Relaxed structures from a DFT study of interstitial H in amorphous SnO2

They can include metastable forms and reference structures, such as a clean host or a free molecule. Learned potentials proposed many of the starting structures, and made any amorphous part.

A periodic cell (HO104Sn52, charge +1), relaxed in r2SCAN:
157
Lattice="12.7492 0 0 0 12.7492 0 0 0 12.7492" pbc="T T T"
O 1.93 7.722 0.037
O 9.844 5.998 0.062
Sn 4.157 3.986 0.413
O 5.809 7.663 0.386
Sn 8.858 7.803 0.428
Sn 1.223 1.361 0.48
O 6.047 4.716 0.509
O 6.666 1.044 0.55
Sn 10.172 2.084 0.569
O 0.103 6.03 0.745
O 3.224 2.241 0.77
O 8.57 3.369 0.791
Sn 11.988 9.768 0.892
O 1.439 10.235 0.885
O 11.915 0.986 1.159
O 6.436 11.374 1.249
O 0.709 3.139 1.466
Sn 2.023 6.232 1.451
O 7.841 9.226 1.521
O 3.781 9.392 1.492
Sn 5.813 9.423 1.599
O 7.923 6.45 1.688
O 10.272 8.475 1.675
O 9.36 0.723 1.807
O 3.899 5.553 1.771
Sn 9.319 4.985 1.9
Sn 5.898 6.167 1.905
O 10.609 10.914 1.907
O 2.042 0.357 1.96
O 10.825 3.566 1.967
Sn 7.354 0.177 2.288
O 5.295 2.895 2.392
Sn 3.911 1.479 2.503
O 0.056 9.138 2.646
Sn 2.156 9.559 2.712
Sn 11.076 12.645 2.661
Sn 9.214 9.768 2.936
O 5.307 0.156 3.038
O 2.142 7.444 3.011
O 5.658 7.844 3.001
Sn 12.41 3.516 3.159
O 0.772 5.152 3.239
O 8.377 3.9 3.329
O 6.012 10.262 3.475
O 8.425 11.633 3.481
O 10.091 5.855 3.585
O 3.022 11.36 3.561
O 12.695 11.687 3.678
O 5.877 5.254 3.75
Sn 1.577 0.119 3.942
Sn 6.589 3.274 3.937
O 7.495 1.37 3.962
O 0.072 1.684 4.075
O 2.93 1.58 4.19
O 10.41 0.414 4.441
O 8.275 8.799 4.478
Sn 12.424 9.66 4.532
Sn 4.854 11.538 4.476
O 10.466 9.945 4.577
Sn 1.444 6.274 4.735
O 1.738 9.536 4.743
O 11.165 3.498 4.774
O 2.876 4.673 4.82
Sn 6.283 8.7 4.769
H 2.81 3.719 5.022
Sn 9.436 4.616 4.975
O 12.674 7.618 5.011
Sn 8.507 0.139 5.304
O 5.185 3.25 5.372
Sn 4.648 5.512 5.366
O 3.155 7.058 5.489
O 4.623 9.723 5.511
Sn 11.467 1.624 5.671
O 7.627 4.012 5.723
O 6.771 11.786 5.652
O 5.84 7.096 5.897
O 1.563 12.706 5.944
O 4.449 12.638 6.095
O 9.471 1.823 6.225
Sn 9.152 9.565 6.27
Sn 2.974 8.966 6.351
O 10.334 7.878 6.494
O 0.433 5.63 6.554
O 12.421 9.819 6.581
O 7.127 9.182 6.702
O 9.314 11.525 6.688
O 11.892 12.735 6.938
O 6.979 1.441 7.026
O 2.901 2.73 6.975
O 9.978 4.964 6.956
Sn 12.472 7.686 7.002
Sn 3.022 0.788 7.141
Sn 6.222 3.302 7.116
O 4.867 5.004 7.295
O 11.638 2.735 7.354
O 2.57 10.607 7.413
Sn 0.782 11.402 7.375
Sn 6.091 12.486 7.421
O 1.622 7.986 7.55
Sn 6.123 7.824 7.849
Sn 9.576 2.972 7.909
O 7.627 6.476 7.907
Sn 12.238 4.576 8.023
O 4.159 8.179 7.968
Sn 9.618 6.901 8.094
O 7.768 3.723 8.442
O 1.623 0.303 8.517
O 4.553 0.421 8.547
Sn 3.27 3.938 8.508
O 11.62 6.583 8.47
O 9.199 8.971 8.479
Sn 10.926 12.426 8.646
O 9.539 1.175 8.869
O 5.178 3.156 8.889
O 0.973 3.594 8.91
O 7.29 11.793 8.857
O 12.41 10.97 9.031
O 10.656 3.992 9.324
Sn 2.73 7.522 9.284
O 2.925 5.59 9.427
O 6.379 9.147 9.454
Sn 7.364 5.304 9.625
Sn 8.162 10.061 9.826
Sn 1.039 1.739 9.885
O 2.956 2.413 9.918
O 9.711 11.469 9.912
O 12.107 0.595 10.046
O 9.186 6.263 9.964
O 5.907 6.567 9.958
O 0.946 7.755 10.019
Sn 4.768 1.612 10.225
Sn 8.386 0.303 10.292
O 6.788 1.452 10.538
O 1.967 10.289 10.807
O 3.815 8.186 10.888
Sn 0.408 11.503 10.896
O 12.195 5.477 11.022
O 8.108 4.216 11.105
Sn 10.17 4.882 11.109
Sn 5.827 8.227 11.206
O 4.398 0.081 11.447
O 7.643 11.436 11.365
O 1.536 0.29 11.537
O 7.986 8.532 11.457
O 0.827 2.623 11.67
O 5.181 3.041 11.668
Sn 0.222 7.225 11.722
O 9.029 1.504 11.758
O 11.101 3.433 12.138
O 11.601 8.514 12.14
O 5.137 10.04 12.147
Sn 7.161 2.768 12.241
Sn 5.937 12.003 12.222
Sn 2.927 9.486 12.316
O 11.883 11.267 12.329
Sn 0.242 4.26 12.527
O 2.314 4.84 12.648

A periodic cell (HO104Sn52, charge +1), relaxed in HSE06:
157
Lattice="12.7492 0 0 0 12.7492 0 0 0 12.7492" pbc="T T T"
O 1.991 7.678 0.006
O 9.822 5.988 0.052
O 5.802 7.67 0.395
Sn 8.831 7.79 0.425
O 6.689 1.016 0.524
Sn 1.222 1.377 0.51
Sn 4.184 3.954 0.462
O 6.037 4.719 0.539
Sn 10.171 2.079 0.563
O 0.15 6.029 0.746
O 3.221 2.231 0.816
O 8.569 3.352 0.774
Sn 12 9.757 0.894
O 1.455 10.17 0.876
O 11.907 0.988 1.166
O 6.443 11.36 1.236
Sn 2.062 6.226 1.435
O 0.677 3.135 1.487
O 7.834 9.21 1.53
O 3.788 9.387 1.502
O 10.258 8.488 1.627
Sn 5.815 9.416 1.606
O 7.916 6.437 1.672
O 9.361 0.715 1.791
O 3.909 5.544 1.797
Sn 9.3 4.968 1.884
Sn 5.896 6.17 1.911
O 10.62 10.906 1.899
O 2.008 0.374 1.993
O 10.81 3.563 1.962
Sn 7.347 0.171 2.266
O 5.271 2.877 2.41
Sn 3.894 1.463 2.538
Sn 11.065 12.636 2.645
O 0.057 9.168 2.654
Sn 2.155 9.546 2.709
Sn 9.22 9.757 2.913
O 5.287 0.134 3.019
O 2.11 7.43 2.993
O 5.67 7.842 3
Sn 12.376 3.506 3.179
O 8.337 3.913 3.31
O 0.739 5.122 3.286
O 8.417 11.621 3.442
O 5.979 10.26 3.475
O 10.059 5.837 3.564
O 2.998 11.353 3.567
O 12.673 11.698 3.696
O 5.856 5.252 3.754
O 7.487 1.359 3.93
Sn 6.574 3.27 3.937
Sn 1.554 0.109 3.965
O 0.067 1.704 4.126
O 2.931 1.529 4.222
O 10.402 0.415 4.415
O 8.257 8.812 4.451
Sn 12.429 9.658 4.54
O 10.475 9.89 4.543
Sn 4.831 11.54 4.477
Sn 1.432 6.264 4.735
O 1.735 9.522 4.732
O 11.093 3.464 4.754
O 2.869 4.674 4.847
Sn 6.269 8.708 4.757
Sn 9.411 4.616 4.955
O 12.684 7.621 5.025
H 2.796 3.746 5.137
Sn 8.501 0.102 5.247
O 5.193 3.253 5.373
Sn 4.637 5.526 5.357
O 3.14 7.064 5.466
O 4.605 9.717 5.503
O 6.719 11.848 5.622
Sn 11.426 1.609 5.675
O 7.63 3.996 5.708
O 5.83 7.108 5.886
O 1.538 12.701 5.967
O 4.401 12.597 6.118
O 9.448 1.774 6.244
Sn 9.145 9.546 6.223
Sn 2.961 8.964 6.344
O 10.33 7.891 6.504
O 0.418 5.624 6.557
O 12.434 9.818 6.59
O 9.256 11.484 6.565
O 7.122 9.188 6.671
O 9.939 4.979 6.93
O 2.908 2.741 6.989
Sn 12.482 7.678 7.003
O 11.858 12.74 6.989
Sn 3.004 0.803 7.14
O 6.945 1.483 7.059
Sn 6.217 3.331 7.114
O 11.606 2.763 7.321
O 4.862 5.002 7.271
O 2.531 10.582 7.418
Sn 0.768 11.407 7.392
Sn 6.072 12.529 7.398
O 1.629 7.966 7.546
Sn 6.128 7.855 7.82
Sn 9.562 2.996 7.882
O 7.615 6.514 7.935
Sn 12.245 4.568 8.024
O 4.166 8.171 7.956
Sn 9.614 6.905 8.085
O 7.769 3.769 8.421
O 11.614 6.581 8.447
O 1.621 0.337 8.523
O 4.549 0.47 8.531
Sn 3.295 3.945 8.509
O 9.179 8.977 8.466
O 7.278 11.81 8.813
Sn 11.009 12.533 8.763
O 9.569 1.228 8.898
O 5.187 3.192 8.899
O 0.965 3.58 8.907
O 12.458 11.047 9.094
O 10.655 4.016 9.3
Sn 2.752 7.522 9.277
O 2.911 5.596 9.386
O 6.393 9.125 9.449
Sn 7.387 5.319 9.638
Sn 8.149 10.089 9.771
Sn 1.085 1.766 9.915
O 2.983 2.442 9.931
O 9.699 11.509 9.86
O 9.207 6.257 9.951
O 5.929 6.535 10.024
O 0.985 7.759 10.031
O 12.153 0.67 10.13
Sn 4.794 1.635 10.217
Sn 8.376 0.315 10.255
O 6.813 1.489 10.495
O 2.037 10.308 10.84
O 3.847 8.187 10.867
Sn 0.49 11.501 10.951
O 8.133 4.203 11.09
Sn 10.186 4.88 11.103
O 12.209 5.475 11.052
Sn 5.852 8.211 11.21
O 7.628 11.439 11.306
O 4.457 0.081 11.402
O 7.98 8.526 11.467
O 1.567 0.309 11.579
O 0.851 2.635 11.699
O 5.207 3.008 11.712
Sn 0.265 7.212 11.722
O 9.03 1.478 11.756
O 11.104 3.436 12.143
O 11.675 8.509 12.15
O 5.142 10.026 12.149
Sn 7.194 2.734 12.211
Sn 5.944 11.974 12.214
Sn 2.966 9.448 12.323
O 11.933 11.256 12.337
Sn 0.244 4.256 12.555
O 2.339 4.8 12.691

A periodic cell (HO104Sn52, charge +1), relaxed in r2SCAN:
157
Lattice="12.7492 0 0 0 12.7492 0 0 0 12.7492" pbc="T T T"
O 9.826 6.004 0.058
O 1.912 7.737 0.053
Sn 4.156 3.99 0.424
O 5.817 7.679 0.401
Sn 8.843 7.802 0.443
O 6.68 1.03 0.541
Sn 1.197 1.357 0.46
O 6.047 4.73 0.52
Sn 10.177 2.097 0.57
O 3.201 2.229 0.701
O 0.086 6.039 0.722
O 8.569 3.374 0.783
Sn 12.008 9.774 0.879
O 1.449 10.264 0.887
O 11.918 0.994 1.15
O 6.442 11.348 1.226
O 0.708 3.143 1.452
Sn 1.996 6.237 1.476
O 3.792 9.417 1.48
O 7.843 9.215 1.556
Sn 5.814 9.415 1.617
O 3.894 5.584 1.744
O 7.91 6.448 1.7
O 10.28 8.467 1.667
O 9.381 0.71 1.783
Sn 9.316 4.99 1.898
Sn 5.887 6.163 1.928
O 10.629 10.903 1.911
O 2.025 0.369 1.951
O 10.83 3.582 1.967
Sn 7.389 0.147 2.258
O 5.241 2.887 2.319
Sn 3.906 1.407 2.392
O 0.069 9.142 2.637
Sn 2.173 9.586 2.711
Sn 11.092 12.64 2.651
Sn 9.238 9.758 2.945
O 5.352 0.162 2.995
O 2.181 7.491 3.004
O 5.66 7.837 3.044
Sn 12.435 3.559 3.152
O 0.72 5.241 3.184
O 8.347 3.887 3.3
O 6.03 10.279 3.476
O 3.059 11.39 3.531
O 8.467 11.632 3.47
O 10.018 5.856 3.61
O 12.713 11.716 3.661
O 5.82 5.194 3.778
O 7.528 1.366 3.91
Sn 6.551 3.231 3.85
Sn 1.599 0.145 3.958
O 0.128 1.738 4.088
O 3.06 1.503 4.152
O 10.441 0.452 4.429
O 8.295 8.822 4.506
Sn 12.439 9.662 4.52
Sn 4.878 11.582 4.454
O 10.482 9.969 4.583
O 11.157 3.527 4.747
O 2.881 4.83 4.737
Sn 1.509 6.29 4.721
O 1.738 9.637 4.749
Sn 6.305 8.754 4.794
Sn 9.367 4.571 4.963
O 12.729 7.631 5.023
H 4.27 2.471 5.165
Sn 8.55 0.178 5.286
O 5.21 2.733 5.299
Sn 4.532 5.72 5.302
O 3.131 7.264 5.543
O 4.66 9.806 5.542
O 7.478 3.927 5.646
O 6.862 11.805 5.646
Sn 11.499 1.68 5.655
O 5.843 7.153 5.915
O 1.562 12.708 5.949
O 4.528 12.621 6.116
O 9.48 1.879 6.191
Sn 9.192 9.591 6.293
Sn 2.981 9.102 6.382
O 10.355 7.897 6.495
O 0.473 5.675 6.624
O 12.404 9.837 6.562
O 7.15 9.242 6.721
O 9.398 11.56 6.742
O 11.898 0.049 6.924
O 9.864 4.963 6.917
O 3.03 2.494 6.984
Sn 12.503 7.683 7.013
O 7.039 1.419 7.101
Sn 6.193 3.233 7.097
O 4.865 4.827 7.066
Sn 3.054 0.549 7.26
O 11.629 2.797 7.337
O 2.595 10.777 7.414
Sn 0.716 11.413 7.352
Sn 6.163 12.451 7.432
O 1.61 8.165 7.609
Sn 9.572 2.987 7.911
O 7.6 6.505 7.898
Sn 6.139 7.895 7.866
O 4.175 8.254 7.988
Sn 12.275 4.596 8.063
Sn 9.6 6.895 8.065
O 7.75 3.74 8.402
Sn 3.233 3.834 8.415
O 11.589 6.579 8.46
O 9.205 8.97 8.489
O 1.583 0.22 8.581
O 4.621 0.309 8.617
Sn 10.849 12.39 8.566
O 9.519 1.178 8.85
O 5.169 3.154 8.882
O 1.01 3.547 8.865
O 7.349 11.763 8.865
O 12.338 10.938 8.986
O 3.009 5.568 9.212
O 10.657 4.009 9.313
Sn 2.751 7.497 9.254
O 6.39 9.17 9.483
Sn 7.345 5.302 9.604
Sn 1.017 1.7 9.888
O 2.947 2.358 9.9
O 9.166 6.259 9.942
Sn 8.191 10.049 9.866
O 9.726 11.467 9.945
O 12.065 0.564 9.995
O 5.9 6.577 9.957
O 0.961 7.581 9.986
Sn 4.77 1.612 10.236
Sn 8.399 0.301 10.305
O 6.787 1.437 10.538
O 1.865 10.223 10.798
Sn 0.339 11.498 10.849
O 3.795 8.159 10.888
O 12.178 5.47 11.008
O 8.099 4.208 11.082
Sn 10.155 4.892 11.102
Sn 5.808 8.229 11.214
O 7.647 11.439 11.381
O 4.38 0.113 11.501
O 1.488 0.268 11.525
O 7.984 8.536 11.475
O 0.802 2.621 11.648
O 5.19 3.051 11.67
Sn 0.225 7.22 11.719
O 9.035 1.519 11.754
O 11.09 3.443 12.132
O 11.623 8.534 12.115
O 5.1 10.047 12.102
Sn 7.167 2.761 12.232
Sn 5.926 11.99 12.207
Sn 2.906 9.493 12.302
O 11.863 11.278 12.329
Sn 0.238 4.264 12.517
O 2.303 4.847 12.652

A periodic cell (HO104Sn52, charge +1), relaxed in HSE06:
157
Lattice="12.7492 0 0 0 12.7492 0 0 0 12.7492" pbc="T T T"
O 9.812 5.988 0.043
O 1.974 7.686 0.034
O 5.814 7.677 0.411
Sn 8.825 7.784 0.431
O 6.697 1.005 0.51
Sn 1.204 1.379 0.499
Sn 4.178 3.963 0.465
Sn 10.175 2.082 0.551
O 6.044 4.714 0.559
O 0.126 6.038 0.732
O 3.206 2.221 0.752
O 8.571 3.349 0.768
Sn 12.023 9.76 0.883
O 1.475 10.2 0.875
O 11.916 0.993 1.147
O 6.462 11.33 1.209
O 0.678 3.139 1.485
Sn 2.03 6.223 1.473
O 3.805 9.407 1.5
O 10.27 8.479 1.613
O 7.841 9.193 1.554
Sn 5.822 9.403 1.619
O 7.909 6.43 1.676
O 9.387 0.695 1.762
O 3.91 5.577 1.761
Sn 9.302 4.967 1.876
Sn 5.893 6.157 1.935
O 10.642 10.896 1.895
O 2 0.386 1.99
O 10.819 3.574 1.954
Sn 7.382 0.142 2.227
Sn 3.89 1.397 2.435
O 5.226 2.866 2.352
O 0.075 9.172 2.645
Sn 11.094 12.631 2.626
Sn 2.174 9.581 2.711
Sn 9.247 9.744 2.91
O 5.327 0.133 2.967
O 2.15 7.481 2.992
O 5.674 7.826 3.04
Sn 12.394 3.55 3.178
O 0.681 5.216 3.223
O 8.309 3.903 3.282
O 8.451 11.611 3.423
O 5.989 10.273 3.468
O 3.033 11.389 3.549
O 9.998 5.834 3.579
O 12.698 11.726 3.675
O 5.805 5.185 3.787
O 7.527 1.35 3.87
Sn 6.542 3.222 3.857
Sn 1.576 0.144 3.987
O 0.109 1.753 4.138
O 3.045 1.48 4.185
O 10.436 0.441 4.394
O 8.273 8.829 4.464
Sn 12.446 9.656 4.53
O 10.496 9.895 4.534
Sn 4.86 11.586 4.461
O 11.079 3.485 4.73
O 2.88 4.853 4.722
Sn 1.498 6.285 4.713
O 1.733 9.624 4.74
Sn 6.287 8.76 4.772
Sn 9.343 4.576 4.938
O 12.737 7.633 5.037
Sn 8.544 0.11 5.208
H 4.284 2.48 5.184
O 5.232 2.688 5.313
Sn 4.52 5.739 5.288
O 3.115 7.271 5.528
O 4.636 9.796 5.529
O 7.483 3.91 5.635
O 6.761 11.896 5.594
Sn 11.442 1.652 5.66
O 5.833 7.164 5.898
O 1.514 12.715 5.979
O 4.449 12.578 6.142
O 9.448 1.814 6.208
Sn 9.178 9.564 6.226
Sn 2.962 9.1 6.379
O 10.339 7.9 6.499
O 0.451 5.66 6.616
O 12.408 9.833 6.578
O 9.287 11.504 6.551
O 7.139 9.249 6.677
O 9.822 4.973 6.887
O 11.835 0.03 6.996
O 3.016 2.525 7
O 4.854 4.824 7.028
Sn 12.511 7.666 7.013
Sn 6.19 3.268 7.103
O 7.003 1.47 7.186
Sn 3.017 0.591 7.262
O 11.598 2.809 7.304
O 2.541 10.748 7.423
Sn 0.69 11.415 7.373
Sn 6.125 12.506 7.402
O 1.613 8.134 7.606
Sn 6.139 7.934 7.824
Sn 9.549 3.009 7.874
O 7.582 6.551 7.94
O 4.18 8.251 7.978
Sn 12.275 4.579 8.051
Sn 9.593 6.909 8.063
O 7.752 3.795 8.386
Sn 3.25 3.854 8.419
O 11.581 6.573 8.435
O 9.184 8.98 8.47
O 1.57 0.269 8.593
O 4.598 0.367 8.599
O 7.32 11.78 8.812
Sn 10.989 12.552 8.771
O 9.555 1.24 8.889
O 5.167 3.201 8.889
O 1.002 3.545 8.87
O 12.411 11.04 9.088
O 2.99 5.587 9.166
O 10.656 4.03 9.28
Sn 2.768 7.507 9.254
O 6.403 9.136 9.475
Sn 7.37 5.319 9.628
Sn 8.174 10.078 9.803
Sn 1.08 1.744 9.933
O 2.978 2.405 9.921
O 9.191 6.253 9.931
O 9.706 11.519 9.887
O 0.997 7.61 10.012
O 12.127 0.68 10.141
O 5.918 6.521 10.06
Sn 4.796 1.64 10.225
Sn 8.368 0.316 10.252
O 6.807 1.491 10.491
O 1.988 10.247 10.829
O 3.834 8.149 10.874
Sn 0.477 11.489 10.932
O 12.195 5.464 11.043
O 8.132 4.194 11.071
Sn 10.177 4.884 11.09
Sn 5.841 8.202 11.219
O 7.623 11.442 11.31
O 4.44 0.113 11.45
O 7.983 8.534 11.477
O 1.551 0.297 11.574
O 9.028 1.482 11.746
O 0.84 2.641 11.692
O 5.212 3.026 11.708
Sn 0.268 7.201 11.728
O 11.096 3.436 12.129
O 11.702 8.531 12.123
O 5.114 10.023 12.114
Sn 7.195 2.734 12.205
Sn 5.929 11.957 12.2
Sn 2.959 9.437 12.322
O 11.937 11.266 12.338
Sn 0.232 4.259 12.558
O 2.319 4.808 12.704

A periodic cell (HO104Sn52, charge +1), relaxed in r2SCAN:
157
Lattice="12.7492 0 0 0 12.7492 0 0 0 12.7492" pbc="T T T"
O 9.754 5.945 0.103
O 1.786 7.82 0.14
Sn 3.977 4.032 0.341
Sn 1.113 1.337 0.437
O 5.801 7.611 0.415
O 6.655 1.04 0.499
Sn 10.208 2.03 0.525
Sn 8.804 7.731 0.506
O 5.942 4.632 0.557
O 3.14 2.259 0.73
O 8.581 3.276 0.748
O 0.016 6.016 0.71
Sn 12.241 10.048 0.765
O 1.573 10.395 0.898
O 11.887 0.915 1.225
O 6.379 11.37 1.188
O 0.652 3.154 1.347
Sn 1.89 6.255 1.503
O 7.812 9.227 1.513
O 3.794 9.35 1.502
Sn 5.808 9.382 1.598
O 9.303 0.675 1.718
O 3.809 5.569 1.697
O 7.818 6.323 1.725
O 10.644 10.831 1.781
O 2.018 0.397 1.948
O 10.137 8.201 1.889
O 10.749 3.453 2.035
Sn 9.259 4.901 1.984
Sn 5.814 6.101 1.972
Sn 7.339 0.113 2.218
Sn 3.903 1.364 2.343
O 5.255 2.797 2.398
O 0.094 9.236 2.58
Sn 2.182 9.537 2.734
Sn 10.89 12.562 2.697
Sn 9.244 9.65 2.93
O 5.276 0.098 3.023
O 2.162 7.472 3.042
Sn 12.448 3.546 3.07
O 0.744 5.237 3.121
O 5.625 7.781 3.054
O 8.267 3.746 3.341
O 6.03 10.219 3.449
O 8.561 11.612 3.402
O 3.014 11.396 3.532
O 9.933 5.694 3.713
O 12.578 11.699 3.693
O 5.693 5.1 3.798
Sn 1.482 0.066 3.888
O 7.459 1.278 3.875
O 0.126 1.697 4
Sn 6.46 3.147 3.975
O 2.945 1.543 4.084
O 10.366 0.536 4.489
O 8.24 8.784 4.508
Sn 12.417 9.645 4.516
Sn 4.859 11.47 4.468
O 10.445 9.937 4.572
O 1.725 9.622 4.741
O 11.426 3.656 4.783
O 2.801 4.755 4.759
Sn 1.424 6.226 4.768
Sn 6.256 8.667 4.808
Sn 9.385 4.311 5.04
O 12.683 7.627 5.017
Sn 8.472 0.143 5.245
Sn 4.449 5.658 5.33
O 5.19 2.45 5.5
O 4.586 9.697 5.468
Sn 11.594 1.784 5.632
O 3.049 7.183 5.582
O 6.815 11.629 5.578
O 7.363 3.932 5.689
O 1.715 0.2 5.897
Sn 3.439 1.5 6.026
O 9.597 2.343 6.021
O 5.742 7.085 5.951
O 4.464 12.519 6.17
Sn 9.123 9.489 6.282
Sn 2.921 9.027 6.396
O 10.309 7.852 6.5
O 12.433 9.904 6.541
O 0.455 5.712 6.631
O 7.443 1.171 6.737
O 7.093 9.138 6.735
O 9.397 11.482 6.731
O 11.972 0.103 6.828
O 4.793 4.638 7.027
O 9.888 4.946 6.958
Sn 12.434 7.753 7.02
O 2.555 2.738 7.184
Sn 6.302 3.022 7.162
Sn 0.938 11.649 7.324
Sn 6.213 12.462 7.332
O 11.809 2.803 7.391
O 2.599 10.661 7.417
O 1.55 8.114 7.648
O 7.509 6.345 7.846
Sn 9.747 2.96 7.95
Sn 6.095 7.806 7.938
Sn 9.527 6.768 8.038
O 4.137 8.269 8.024
O 5.24 1.359 8.121
Sn 12.325 4.656 8.116
Sn 10.765 12.154 8.279
O 7.875 3.499 8.403
Sn 3.334 4.068 8.463
O 11.558 6.6 8.466
O 9.126 8.89 8.474
O 9.582 1.049 8.662
O 1.609 0.065 8.911
O 12.389 11.04 8.871
O 7.209 11.825 8.907
O 1.065 3.767 9.08
O 5.487 3.719 9.162
O 3.031 5.751 9.297
Sn 2.671 7.664 9.34
O 10.726 3.971 9.384
Sn 7.135 5.077 9.521
O 6.355 9.185 9.507
Sn 1.232 1.83 9.796
O 3.165 2.526 9.842
O 9.7 11.387 9.793
O 12.084 0.777 9.892
O 9.034 6.139 9.883
O 5.914 6.619 9.902
Sn 8.168 10.008 9.871
Sn 5.022 1.792 10.11
O 0.885 7.747 10.107
Sn 8.515 0.315 10.289
H 11.419 1.116 10.532
Sn 0.682 11.631 10.584
O 7.024 1.616 10.658
O 2.093 10.239 10.733
O 4.645 0.032 10.959
O 12.062 5.578 11.005
O 3.799 8.098 10.999
O 7.969 4.227 11.136
Sn 10.041 4.898 11.111
Sn 5.833 8.182 11.227
O 7.728 11.454 11.369
O 1.678 0.363 11.537
O 9.749 1.206 11.529
O 7.972 8.5 11.502
O 0.751 2.61 11.588
O 5.07 2.991 11.734
Sn 0.084 7.298 11.795
O 5.132 10.033 12.132
O 12.168 11.408 12.081
Sn 5.959 11.975 12.113
O 11.047 3.515 12.179
O 11.528 8.63 12.318
Sn 2.944 9.468 12.328
Sn 6.974 2.947 12.41
Sn 0.193 4.296 12.392
O 2.221 4.92 12.561

A periodic cell (HO104Sn52, charge +1), relaxed in HSE06:
157
Lattice="12.7492 0 0 0 12.7492 0 0 0 12.7492" pbc="T T T"
O 9.715 5.938 0.101
O 1.831 7.799 0.128
Sn 3.986 4.018 0.355
O 5.78 7.612 0.412
O 6.677 1.035 0.484
Sn 1.128 1.361 0.467
Sn 10.21 2.034 0.529
Sn 8.748 7.715 0.506
O 5.934 4.61 0.578
O 8.585 3.272 0.736
O 0.051 6.024 0.715
O 3.152 2.263 0.771
Sn 12.231 10.058 0.775
O 1.552 10.368 0.908
O 11.89 0.939 1.243
O 6.396 11.367 1.176
O 0.641 3.162 1.365
Sn 1.913 6.252 1.504
O 7.776 9.204 1.532
O 3.777 9.384 1.496
Sn 5.783 9.38 1.596
O 9.315 0.684 1.734
O 3.818 5.556 1.707
O 7.797 6.304 1.718
O 10.109 8.238 1.825
O 10.649 10.848 1.807
O 2.006 0.423 1.986
O 10.757 3.486 2.011
Sn 9.24 4.89 1.984
Sn 5.801 6.097 1.977
Sn 7.336 0.117 2.193
Sn 3.895 1.365 2.378
O 5.253 2.778 2.426
O 0.079 9.27 2.6
Sn 2.161 9.538 2.733
Sn 10.907 12.581 2.7
Sn 9.234 9.652 2.911
O 5.246 0.068 3.004
O 2.146 7.479 3.025
O 5.616 7.775 3.048
Sn 12.437 3.56 3.075
O 0.76 5.227 3.136
O 8.266 3.726 3.339
O 5.972 10.207 3.445
O 8.525 11.6 3.384
O 2.98 11.4 3.566
O 9.887 5.69 3.706
O 12.565 11.721 3.722
O 7.434 1.261 3.848
O 5.686 5.095 3.802
Sn 1.466 0.077 3.917
O 0.108 1.711 4.02
Sn 6.462 3.145 3.974
O 2.937 1.546 4.106
O 10.335 0.53 4.49
O 8.21 8.802 4.483
Sn 12.407 9.636 4.535
Sn 4.831 11.468 4.471
O 10.434 9.891 4.555
O 1.712 9.604 4.736
O 11.396 3.656 4.759
O 2.812 4.772 4.778
Sn 1.433 6.226 4.772
Sn 6.232 8.671 4.798
Sn 9.374 4.315 5.039
O 12.692 7.615 5.021
Sn 8.437 0.098 5.187
Sn 4.457 5.661 5.336
O 5.214 2.429 5.502
O 4.574 9.703 5.481
Sn 11.559 1.797 5.624
O 3.055 7.194 5.564
O 6.788 11.621 5.564
O 7.365 3.925 5.675
O 1.719 0.218 5.919
O 5.737 7.09 5.944
Sn 3.456 1.503 6.025
O 9.6 2.378 6.028
O 4.473 12.529 6.178
Sn 9.11 9.442 6.252
Sn 2.904 9.028 6.39
O 10.294 7.834 6.507
O 0.458 5.701 6.626
O 12.406 9.864 6.554
O 7.479 1.145 6.694
O 7.094 9.118 6.716
O 9.384 11.431 6.684
O 11.953 0.115 6.817
O 9.853 4.953 6.95
O 4.826 4.62 7.011
Sn 12.44 7.742 7.014
Sn 6.327 3.019 7.147
O 2.615 2.747 7.188
Sn 6.233 12.472 7.313
O 11.802 2.829 7.364
O 2.552 10.656 7.399
Sn 0.941 11.706 7.366
O 1.559 8.093 7.641
Sn 9.758 2.971 7.949
O 7.502 6.355 7.865
Sn 6.098 7.811 7.931
Sn 9.529 6.752 8.035
O 4.142 8.258 8.01
O 5.309 1.376 8.125
Sn 12.353 4.645 8.114
Sn 10.703 12.101 8.19
O 7.88 3.499 8.392
O 11.563 6.582 8.438
Sn 3.399 4.048 8.465
O 9.105 8.877 8.469
O 9.622 1.043 8.663
O 1.611 0.084 8.95
O 12.362 11.115 8.864
O 7.216 11.819 8.874
O 1.073 3.745 9.074
O 5.503 3.727 9.168
O 3.055 5.731 9.257
Sn 2.691 7.631 9.316
O 10.734 3.988 9.372
Sn 7.142 5.082 9.521
O 6.355 9.174 9.501
O 9.683 11.378 9.748
Sn 1.263 1.85 9.842
O 3.203 2.512 9.828
Sn 8.151 10.011 9.839
O 9.046 6.119 9.872
O 5.928 6.621 9.917
O 12.159 0.829 9.976
Sn 5.061 1.793 10.11
O 0.928 7.693 10.109
Sn 8.546 0.313 10.288
H 11.475 1.158 10.588
Sn 0.635 11.687 10.616
O 7.056 1.617 10.652
O 2.021 10.275 10.782
O 4.692 0.039 10.952
O 12.06 5.587 11.044
O 3.798 8.147 10.96
O 7.971 4.226 11.127
Sn 10.052 4.901 11.114
Sn 5.824 8.186 11.225
O 7.726 11.454 11.331
O 7.948 8.498 11.511
O 1.676 0.375 11.587
O 9.753 1.186 11.552
O 0.828 2.652 11.627
O 5.082 2.977 11.744
Sn 0.127 7.298 11.8
O 5.13 10.035 12.134
O 12.142 11.426 12.11
Sn 5.975 11.959 12.107
O 11.058 3.502 12.163
O 11.603 8.642 12.312
Sn 2.925 9.475 12.319
Sn 6.984 2.945 12.4
Sn 0.19 4.304 12.417
O 2.238 4.91 12.593
